Simulation summary

BaCdGeTe₄ in Ama2 by DD-r2SCANH with spin-orbit coupling → calculated band gap 1.29 eV
SnSb₂Te₄ in R3̄m by G0W0 with spin-orbit coupling → calculated band gap 0.17 eV
TiWC2 in R-3m by r²SCAN → calculated band gap 0.00 eV
Ag₂In₂GeSe₆ in Cc by HSE06 → calculated band gap 1.41 eV; vs observed: optical gap 1.59 eV (single crystal, 200 K)
PrSbO₄ in P2₁/c by HSE06 (remark: 4f levels left out) → calculated band gap 4.10 eV
La₅As₄Te in Immm by r2SCAN+rVV10 → calculated band gap 0.00 eV
SrV₂O₅ in Pmmn by HSE06 → calculated band gap 3.34 eV
scandium oxysulfide in P6₃/mmc by HSE06 → calculated band gap 3.18 eV